Calculated properties

Q: What does DFT (r2SCAN) give for N on O's site in amorphous Ga2O3 (charge 0, with N bonded to Ga at 1.86 Å, Ga at 1.94 Å, Ga at 1.94 Å) (remark: a learned potential made the glass)?
A: The Bader charge of that N is -1.15 e.

Q: What does DFT (r2SCAN) give for a substitutional nitrogen impurity (N_O) in amorphous In-Ga-Zn-O of composition In:Ga:Zn = 1:2:1 (q = 0, d(N–Ga) = 1.91, 1.93 Å, d(N–In) = 2.20 Å) (remark: a learned potential made the glass)?
A: The Bader charge of that N is -1.17 e.

Q: What does DFT (r2SCAN) give for N on O's site in amorphous In-Ga-Zn oxide (In:Ga:Zn = 2:1:3) (charge 0, with N bonded to Ga at 1.95 Å, In at 2.13 Å, In at 2.21 Å) (remark: a learned potential made the glass)?
A: The Bader charge of that N is -1.13 e.

Task: estimate the DFT (r2SCAN) result for a substitutional nitrogen impurity (N_O) in amorphous In-Ga-Zn-O of composition In:Ga:Zn = 4:2:3 (charge 0, with N bonded to Ga at 1.90 Å, Zn at 2.00 Å, In at 2.21 Å) (remark: a learned potential made the glass).
Answer: Bader charge of that N -1.13 e

Q: What does DFT (r2SCAN) give for substitutional N at the O site in low-density amorphous InGaZnO4 (ρ = 5.24 g/cm³) (q = 0, d(N–Ga) = 1.85, 1.91 Å, d(N–Zn) = 1.92 Å) (remark: a learned potential made the glass)?
A: The Bader charge of that N is -1.17 e.

Task: estimate the DFT (r2SCAN) result for substitutional N on the O site in amorphous In-Zn-O (In:Zn = 2:1) (in the 0 charge state, where nitrogen bonds to indium atoms at 2.09, 2.15 and 2.18 Å) (remark: a learned potential made the glass).
Answer: Bader charge of that N -1.11 e

Task: estimate the DFT (r2SCAN) result for N on O's site in amorphous In-Ga oxide (In:Ga = 3:1) (charge 0, with N bonded to Ga at 1.86 Å, Ga at 2.00 Å, In at 2.14 Å) (remark: a learned potential made the glass).
Answer: Bader charge of that N -1.13 e

Q: What does DFT (r2SCAN) give for substitutional N on the O site in amorphous In-Ga-O (In:Ga = 1:5) (in the 0 charge state, where nitrogen bonds to gallium atoms at 1.89, 1.93 and 1.93 Å) (remark: a learned potential made the glass)?
A: The Bader charge of that N is -1.18 e.

Task: estimate the DFT (r2SCAN) result for N on O's site in amorphous In-Ga-Zn oxide (In:Ga:Zn = 1:1:4) (charge 0, with N bonded to Zn at 1.85 Å, Zn at 1.90 Å, Zn at 1.93 Å, In at 2.37 Å) (remark: a learned potential made the glass).
Answer: Bader charge of that N -1.21 e

Q: What does DFT (r2SCAN) give for a substitutional nitrogen impurity (N_O) in amorphous In-Ga-Zn-O of composition In:Ga:Zn = 2:2:1 (charge state 0, N–Ga bond length 1.91 Å, N–In bond lengths 2.14 and 2.26 Å) (remark: a learned potential made the glass)?
A: The Bader charge of that N is -1.13 e.

Q: What does DFT (r2SCAN) give for a substitutional nitrogen impurity (N_O) in amorphous In-Ga-Zn-O of composition In:Ga:Zn = 1:3:2 (charge 0, with N bonded to Zn at 1.91 Å, Ga at 1.91 Å, In at 2.19 Å) (remark: a learned potential made the glass)?
A: The Bader charge of that N is -1.11 e.

Task: estimate the DFT (r2SCAN) result for a substitutional nitrogen impurity (N_O) in amorphous In-Ga-Zn-O of composition In:Ga:Zn = 2:1:2 (charge 0, with N bonded to Zn at 2.01 Å, Zn at 2.14 Å, In at 2.16 Å, In at 2.29 Å) (remark: a learned potential made the glass).
Answer: Bader charge of that N -1.15 e

Task: estimate the DFT (r2SCAN) result for substitutional N on the O site in amorphous In-Zn-O (In:Zn = 1:5) (charge 0, with N bonded to Zn at 1.95 Å, Zn at 1.97 Å, Zn at 2.00 Å, Zn at 2.12 Å) (remark: a learned potential made the glass).
Answer: Bader charge of that N -1.23 e

Task: estimate the DFT (r2SCAN) result for substitutional N on the O site in amorphous Ga-Zn-O (Ga:Zn = 1:1) (q = 0, d(N–Ga) = 1.84, 1.88 Å, d(N–Zn) = 1.93 Å) (remark: a learned potential made the glass).
Answer: Bader charge of that N -1.17 e

Q: What does DFT (r2SCAN) give for N on O's site in amorphous In-Ga-Zn oxide (In:Ga:Zn = 1:1:2) (charge 0, with N bonded to Ga at 1.86 Å, Ga at 1.91 Å, Zn at 1.95 Å) (remark: a learned potential made the glass)?
A: The Bader charge of that N is -1.15 e.

Task: estimate the DFT (r2SCAN) result for a substitutional nitrogen impurity (N_O) in amorphous In-Ga-Zn-O of composition In:Ga:Zn = 3:1:1 (charge 0, with N bonded to Ga at 1.91 Å, Zn at 2.01 Å, In at 2.27 Å) (remark: a learned potential made the glass).
Answer: Bader charge of that N -1.18 e